First-principles data

Calculations on LaCoB2 (Cc) with r2SCAN meta-GGA yield a ⟨d<sub>NN</sub>⟩ for B of 1.658 Å.